We ran harmonic transition-state theory on RPBE//rev-vdW-DF2 on the reaction CHCHCCHCH* + O* → CHCHCCHC* + OH* on the Ir(100) surface (remark: a lower minimum lies just before the saddle) and found that its base-10 logarithm of the per-site forward rate constant in s⁻¹ at 200 °C and unit coverages is 6.2, its base-10 logarithm of the per-site forward rate constant in s⁻¹ at 300 °C and unit coverages is 7.4 and its base-10 logarithm of the per-site forward rate constant in s⁻¹ at 400 °C and unit coverages is 8.2.
We ran harmonic transition-state theory on optB88-vdW//rev-vdW-DF2 on the reaction HCOOH* → HCO* + OH* on Rh(211) precovered with 2.8 CH2CHCH2 per nm² (1.07 nm² cell) (remark: the same calculation in rev-vdW-DF2 missed its lab check on clean surfaces' barriers; the layer rearranges into a higher form than its reference, and a lower one may exist) and found that its log10 k_fwd (s⁻¹) at 200 °C is 7.0, its log10 k_fwd (s⁻¹) at 300 °C is 7.9 and its log10 k_fwd (s⁻¹) at 400 °C is 8.5.
When Ti(CH3)Cl3* → TiCl3* + CH3* on the Si-terminated C49-TiSi2(021) surface (a < c < b) is calculated with harmonic transition-state theory on r²SCAN+rVV10//rev-vdW-DF2 (remark: the same calculation in rev-vdW-DF2 missed its lab check on barriers; an adsorbed state has a lower form, perhaps behind a barrier; DFT didn't follow the whole path), the log10 k_fwd (s⁻¹) at 200 °C is 7.3, the log10 k_fwd (s⁻¹) at 300 °C is 8.1 and the log10 k_fwd (s⁻¹) at 400 °C is 8.6.
We ran harmonic transition-state theory on RPBE//rev-vdW-DF2 on the reaction Al(CH3CH(CH2)CH3)(acac)* → Al(CH3CH(CH2)CH3)* + acac* on Al-terminated Ni2Al3(10-11) (acac: acetylacetonate) and found that its log10 k_fwd (s⁻¹) at 200 °C is 4.6, its log10 k_fwd (s⁻¹) at 300 °C is 6.3, its log10 k_fwd (s⁻¹) at 400 °C is 7.4 and its log10 of the reverse rate constant in s⁻¹ at 300 °C, per site at unit coverages is 4.8.
When the reaction SiH(CH3)3* → Si(CH3)3* + H* on Mo(110) precovered with 10.7 Si per nm² (1.12 nm² cell) is calculated with harmonic transition-state theory on optB88-vdW//rev-vdW-DF2 (remark: the same calculation in rev-vdW-DF2 missed its lab check on clean surfaces' barriers; may be too fast, as any rise to the separated fragments isn't counted), the log10 k_fwd (s⁻¹) at 200 °C is 9.8, the log10 k_fwd (s⁻¹) at 300 °C is 10.2, the log10 k_fwd (s⁻¹) at 400 °C is 10.5 and the log10 of the reaction probability per gas-surface collision at 300 °C is -0.9.
When Al(C2H5)(CH3)(ads) → Al(C2H5)(ads) + CH3(ads) on Al-terminated ZrAl3-type ZrAl3(110) is calculated with harmonic transition-state theory on RPBE//rev-vdW-DF2, the log10 k_fwd (s⁻¹) at 200 °C is 12.3, the log10 k_fwd (s⁻¹) at 300 °C is 12.2, the log10 k_fwd (s⁻¹) at 400 °C is 12.2 and the log10 of the reverse rate constant in s⁻¹ at 300 °C, per site at unit coverages is 9.6.
We ran harmonic transition-state theory on optB88-vdW//rev-vdW-DF2 on the elementary step Al(CH3)3Cl* + * → Al(CH3)2Cl* + CH3* on Ru(0001) (remark: the same calculation in rev-vdW-DF2 missed its lab check on barriers; a bond is so stretched that an adsorbate may be little more than its pieces) and found that its log10 k_fwd (s⁻¹) at 200 °C is 11.2, its log10 k_fwd (s⁻¹) at 300 °C is 11.5 and its log10 k_fwd (s⁻¹) at 400 °C is 11.7.
We ran harmonic transition-state theory on rev-vdW-DF2 on the reaction Al(Me-amd)Cl2* → Al(Me-amd)Cl* + Cl* on Al-terminated NiAl(100) (Me-amd: N,N'-dimethylacetamidinate) (remark: this method missed its lab check on barriers) and found that its log10 k_fwd (s⁻¹) at 200 °C is 8.3, its log10 k_fwd (s⁻¹) at 300 °C is 9.2, its log10 k_fwd (s⁻¹) at 400 °C is 9.8, its log10 of the reverse rate constant in s⁻¹ at 300 °C, per site at unit coverages is 8.0 and its log10 of the reaction probability per gas-surface collision at 300 °C is 0.0.
We ran harmonic transition-state theory on RPBE//rev-vdW-DF2 on the reaction MoCl5* + Si* → MoCl4* + SiCl* on Mo/Si-terminated tetragonal MoSi2(110) and found that its base-10 logarithm of the per-site forward rate constant in s⁻¹ at 200 °C and unit coverages is 6.3, its base-10 logarithm of the per-site forward rate constant in s⁻¹ at 300 °C and unit coverages is 7.4, its base-10 logarithm of the per-site forward rate constant in s⁻¹ at 400 °C and unit coverages is 8.3 and its log10 of the reverse rate constant in s⁻¹ at 300 °C, per site at unit coverages is 3.6.